[rev-vdW-DF2] SiH3N(CH3)2 adsorbed on the Ni/Si-terminated (111) surface of NiSi at an acetylacetonate precoverage of 1.9 nm⁻², 1.54 nm² cell, acac: acetylacetonate (remark: an adsorbed state may be short-lived): r(C–N) within the adsorbate = 1.45 Å, r(N–Si) within the adsorbate = 1.73 Å, longest Si–H bond in the adsorbed species = 1.51 Å